Computed values

According to ωB97M-V/C-PCM//B3LYP-D4, the aqueous cleavage of the In-As bond of In(OH)2(H2O)-AsH2 (a cluster model of InAs) by OH⁻ (6 further explicit waters, etchant at 1 mol/L, hydrolysis) (remark: this method missed its lab check; includes the metal's uptake of water; the metal may hold too few waters) has a free energy of the pre-reaction complex with respect to the isolated reactants at 25 °C of -63.7 kJ/mol, a ΔG_rel of the first saddle point vs. separated reactants, In-As bond breaking, 25 °C of 31.6 kJ/mol, a G(INT) − G(separated reactants), bond broken, no new non-aqua group on the metal, 25 °C of 22.2 kJ/mol, a relative free energy of the second transition structure (H transfer) at 25 °C, with the sum of the isolated reactants set to zero of 32.7 kJ/mol and a relative Gibbs energy of the post-reaction complex (25 °C, separated reactants as zero) of -1.4 kJ/mol. At the LC-ωPBE-D3(BJ)/SMD//B3LYP-D4 level, the Al-P bond-breaking step in wet etching of AlP (modeled by the Al(OH)2(H2O)-PH2 cluster) by liquid water (extra explicit H2O: 3, medium: pure water, reaction: hydrolysis) (remark: this method missed its lab check; includes the metal's uptake of water; the metal may hold too few waters) shows a free energy of the pre-reaction complex with respect to the isolated reactants at 25 °C of -16.2 kJ/mol, a Gibbs energy of the transition state relative to the separated reactants (Al-P breaking and H transfer, 25 °C) of 40.8 kJ/mol and a relative Gibbs energy of the post-reaction complex (25 °C, separated reactants as zero) of -82.1 kJ/mol. At the PBE0-D3(BJ)/SMD//B3LYP-D4 level, Al-N bond breaking by H3PO4(aq) in AlN modeled as an AlCl2(H2O)-NH2 cluster (explicit solvation by 3 further H2O, 1 mol dm⁻³ etchant, mechanism in which the metal first coordinates the new ligand) (remark: this method missed its lab check; includes the metal's uptake of water; the metal may hold too few waters) shows a free energy of the pre-reaction complex with respect to the isolated reactants at 25 °C of -20.0 kJ/mol, a Gibbs energy of activation Δ‡G for TS1 measured from the isolated reactants (formation of the Al-O bond, 25 °C) of 13.8 kJ/mol, a G_rel of the 1st intermediate (intact bond, new metal-bound group other than H2O, T = 25 °C, referenced to separated reactants) of 2.5 kJ/mol, a G_rel of the 2nd TS (3 H transfers, T = 25 °C, zero at isolated reactants) of 1.0 kJ/mol, a ΔG of the second intermediate vs. separated reactants (bond intact, new ligand other than H2O on the metal, 25 °C) of -42.6 kJ/mol and a free energy of the third transition state (Al-N bond breaking with hydrogen transfer) with respect to the isolated reactants at 25 °C of 20.5 kJ/mol. According to ωB97M-V/C-PCM//B3LYP-D4, the aqueous cleavage of the Si-C bond of Si(OSiH3)2(OH)-CH3 (a cluster model of a low-k organosilicate) by OH⁻ with N(CH3)4⁺ (3 further explicit waters, etchant at 1 mol/L, its parts already together, associative path) (remark: this method missed its lab check) has a free energy of the pre-reaction complex with respect to the isolated reactants at 25 °C of -21.3 kJ/mol, a Gibbs energy of activation Δ‡G for TS1 measured from the isolated reactants (formation of the Si-O bond, 25 °C) of 40.5 kJ/mol, a relative Gibbs energy of the intermediate adduct (25 °C, separated reactants taken as zero) of 13.5 kJ/mol, a ΔG_TS2 relative to the free reactants (Si-C breaking with H transfer, T = 25 °C) of 112.1 kJ/mol and a relative Gibbs energy of the post-reaction complex (25 °C, separated reactants as zero) of -109.8 kJ/mol. At the LC-ωPBE-D3(BJ)/SMD//B3LYP-D4 level, the aqueous cleavage of the Si-O bond of SiF-O at a corner of the prism Si6O9, on the edge between its two triangles, whose other corners bear H (a cluster model of SiO2) by OH⁻ (3 further explicit waters, etchant at 1 mol/L, associative path) (remark: this method missed its lab check) shows a free energy of the pre-reaction complex with respect to the isolated reactants at 25 °C of 40.5 kJ/mol, a Gibbs energy of activation for TS1 measured from the separated reactants (Si-O formation and H transfer, 25 °C) of 52.6 kJ/mol, a relative Gibbs energy of the intermediate adduct (25 °C, separated reactants taken as zero) of -43.7 kJ/mol, a Gibbs free energy change ΔG on going from the separated reactants to the second TS (Si–O scission) at 25 °C of 6.6 kJ/mol and a relative Gibbs energy of the post-reaction complex (25 °C, separated reactants as zero) of -38.3 kJ/mol. According to ωB97M-V/SMD//B3LYP-D4, aqueous-phase B–O hydrolysis of the borosilicate glass model B(OH)2–OSi(OH)3 with H3O⁺ as the acid (with 2 extra explicit water molecules and 1 M etchant, via an associative route) (remark: this method missed its lab check; probably too high, as the hydronium must stay beside the bond) has a free energy of the pre-reaction complex with respect to the isolated reactants at 25 °C of 23.3 kJ/mol, a Gibbs energy of activation Δ‡G for TS1 measured from the isolated reactants (formation of the B-O bond, 25 °C) of 54.0 kJ/mol, a ΔG for forming the first intermediate, an adduct, from the separate reactants at 25 °C of 48.0 kJ/mol, a Gibbs free energy of the second intermediate (adduct) relative to the separated reactants at 25 °C of 63.3 kJ/mol, a free energy of the third transition state (B-O bond breaking with hydrogen transfer) with respect to the isolated reactants at 25 °C of 65.6 kJ/mol and a relative Gibbs energy of the post-reaction complex (25 °C, separated reactants as zero) of 32.2 kJ/mol. At the r2SCAN-D4/SMD//B3LYP-D4 level, the silicon nitride wet-etch step in which H2O cleaves the Si-N bond of the model cluster SiF3-NHSiF3 in aqueous solution (neat H₂O, associative path, 3 added explicit H₂O) (remark: this method missed its lab check) shows a free energy of the pre-reaction complex with respect to the isolated reactants at 25 °C of 13.0 kJ/mol, a Gibbs energy of activation Δ‡G for TS1 measured from the isolated reactants (formation of the Si-O bond, 25 °C) of 19.2 kJ/mol, a ΔG for forming the first intermediate, an adduct, from the separate reactants at 25 °C of -20.3 kJ/mol, a Gibbs free energy of the second intermediate (adduct) relative to the separated reactants at 25 °C of -26.2 kJ/mol, a free energy of the third transition state (2 hydrogen transfers) relative to the isolated reactants at 25 °C of 3.1 kJ/mol and a Gibbs energy ΔG at 25 °C of the third intermediate (an adduct) referenced to infinitely separated reactants of -13.9 kJ/mol. At the LC-ωPBE-D3(BJ)/SMD//B3LYP-D4 level, the cleavage of the Si–Si bond in the Si cluster model SiF3-SiH2F by aqueous HF2⁻ (with 3 extra explicit water molecules and 1 M etchant, via an associative route) (remark: this method missed its lab check) shows a free energy of the pre-reaction complex with respect to the isolated reactants at 25 °C of 28.6 kJ/mol, a Gibbs energy of activation for TS1 measured from the separated reactants (Si-O formation and H transfer, 25 °C) of 32.0 kJ/mol, a ΔG for forming the first intermediate, an adduct, from the separate reactants at 25 °C of -6.6 kJ/mol, a Gibbs energy of the second transition state relative to the separated reactants (Si-F forms, Si-O breaks and 3 H transfers, 25 °C) of 19.9 kJ/mol, a Gibbs free energy of the second intermediate (adduct) relative to the separated reactants at 25 °C of -21.9 kJ/mol and a Gibbs free energy of TS3 (Si–F bond formation with H transfer) relative to the separated reactants at 25 °C of -2.9 kJ/mol. According to r2SCAN-D4/SMD//B3LYP-D4, the wet chemical oxidation of the Ge-Si bond in SiGe (cluster model GeH(SiH3)(OH)-SiH3) by aqueous H2SO5 (1 mol dm⁻³ preassociated etchant, 3 further water molecules treated explicitly, oxidation in one elementary step) (remark: this method missed its lab check) has a free energy of the pre-reaction complex with respect to the isolated reactants at 25 °C of 11.2 kJ/mol, a transition-state Gibbs free energy relative to separated reactants, Ge-O and Si-O formation, Ge-Si and O-O cleavage and 3 H transfers at 25 °C of 55.1 kJ/mol and a relative Gibbs energy of the post-reaction complex (25 °C, separated reactants as zero) of -435.5 kJ/mol. According to r2SCAN-D4/SMD//B3LYP-D4, Si–O scission (cluster: Si(CH3)(OH)2-OSiH3, model for: low-k SiCOH, etchant: aq. F⁻) (no additional explicit waters, 1 M etchant, associative pathway) (remark: this method missed its lab check; with so few waters the separated reactants lie too high, so the etchant seems too reactive) has a free energy of the pre-reaction complex with respect to the isolated reactants at 25 °C of -49.8 kJ/mol, a Gibbs energy of activation Δ‡G for TS1 measured from the isolated reactants (formation of the Si-F bond, 25 °C) of -16.1 kJ/mol, a relative Gibbs energy of the intermediate adduct (25 °C, separated reactants taken as zero) of -39.2 kJ/mol, a Gibbs free energy change ΔG on going from the separated reactants to the second TS (Si–O scission) at 25 °C of -14.3 kJ/mol and a relative Gibbs energy of the post-reaction complex (25 °C, separated reactants as zero) of -43.2 kJ/mol. At the ωB97M-V/C-PCM//B3LYP-D4 level, aqueous H3PO4 plus H3O⁺ cleavage of the Si-O bond at Si(OH)2-O in the strained SiO2 ring model Si(OH)2O(SiH2O) (microsolvated by 3 additional H2O, c(preassociated etchant) = 1 mol/L, associative path) (remark: this method missed its lab check) shows a free energy of the pre-reaction complex with respect to the isolated reactants at 25 °C of 28.0 kJ/mol, a Gibbs energy of activation Δ‡G for TS1 measured from the isolated reactants (formation of the Si-O bond, 25 °C) of 34.5 kJ/mol, a relative Gibbs energy of the intermediate adduct (25 °C, separated reactants taken as zero) of 10.2 kJ/mol, a ΔG(TS2, Si–O cleavage + H transfer) vs. separated reactants at 25 °C of 10.1 kJ/mol and a relative Gibbs energy of the post-reaction complex (25 °C, separated reactants as zero) of -66.2 kJ/mol. At the r2SCAN-D4/SMD//B3LYP-D4 level, the reaction of HF2⁻(aq) with the low-k SiOCH model cluster Si(OH)3-CH3 that cleaves the Si–C bond (with 2 extra explicit water molecules and 1 M etchant, via an associative route) (remark: this method missed its lab check) shows a free energy of the pre-reaction complex with respect to the isolated reactants at 25 °C of -0.3 kJ/mol, a Gibbs energy of activation Δ‡G for TS1 measured from the isolated reactants (formation of the Si-F bond, 25 °C) of 54.4 kJ/mol, a relative Gibbs energy of the intermediate adduct (25 °C, separated reactants taken as zero) of 39.2 kJ/mol, a ΔG_TS2 relative to the free reactants (Si-C breaking with H transfer, T = 25 °C) of 138.1 kJ/mol and a relative Gibbs energy of the post-reaction complex (25 °C, separated reactants as zero) of -98.6 kJ/mol. At the LC-ωPBE-D3(BJ)/SMD//B3LYP-D4 level, the aqueous oxidation of the Ge-H bond of Ge(GeH3)3-H (a cluster model of germanium) by peracetic acid with HF (1 mol dm⁻³ preassociated etchant, 3 further water molecules treated explicitly, oxidation in one elementary step) (remark: this method missed its lab check) shows a free energy of the pre-reaction complex with respect to the isolated reactants at 25 °C of 12.3 kJ/mol, a free energy of activation (ΔG‡) measured from the separate reactants for rupture of the Ge-H and O-O bonds to give new Ge-O and H-O bonds at 25 °C of 131.6 kJ/mol and a relative Gibbs energy of the post-reaction complex (25 °C, separated reactants as zero) of -345.4 kJ/mol. According to ωB97M-V/C-PCM//B3LYP-D4, the Ge-Si bond-breaking step in wet etching of SiGe (modeled by the Ge(SiH3)(OH)2-SiH3 cluster) by liquid water (neat H₂O, associative path, 4 added explicit H₂O) (remark: this method missed its lab check) has a free energy of the pre-reaction complex with respect to the isolated reactants at 25 °C of 16.6 kJ/mol, a ΔG for forming the first intermediate, an adduct, from the separate reactants at 25 °C of 94.0 kJ/mol, a Gibbs free energy change ΔG on going from the separated reactants to the second TS (Ge–Si scission) at 25 °C of 156.7 kJ/mol, a Gibbs free energy of the second intermediate (bond cleaved, new group on the central atom) relative to the separated reactants at 25 °C of 158.8 kJ/mol, a G(TS3, H transfer) − G(isolated reactants) at 25 °C of 162.9 kJ/mol and a relative Gibbs energy of the post-reaction complex (25 °C, separated reactants as zero) of -11.7 kJ/mol. According to PBE0-D3(BJ)/SMD//B3LYP-D4, the aqueous cleavage of the Si-H bond of Si(OSiH3)2(SiH3)-H (a cluster model of silicon's native oxide) by acid hydrolysis with H3O⁺ (explicit solvation by 3 extra waters, 1 molar etchant, direct channel, not via an adduct) (remark: this method missed its lab check; probably too high, as the hydronium must stay beside the bond) has a free energy of the pre-reaction complex with respect to the isolated reactants at 25 °C of 38.8 kJ/mol, a G(TS) − ΣG(isolated reactants) at 25 °C for Si–O formation and Si–H scission with transfer of 3 H of 115.3 kJ/mol and a relative Gibbs energy of the post-reaction complex (25 °C, separated reactants as zero) of -39.4 kJ/mol. According to LC-ωPBE-D3(BJ)/SMD//B3LYP-D4, the aqueous reaction Si(OH)3-CH3 + H2O (Si–C cleavage, low-k organosilicate cluster model) (in neat water with 2 additional explicit waters, direct route without adduct formation) (remark: this method missed its lab check) has a free energy of the pre-reaction complex with respect to the isolated reactants at 25 °C of 17.0 kJ/mol, a Gibbs free energy of activation from the separated reactants, Si–O forming, Si–C breaking, 3 H transferred, T = 25 °C of 216.2 kJ/mol and a relative Gibbs energy of the post-reaction complex (25 °C, separated reactants as zero) of -69.7 kJ/mol.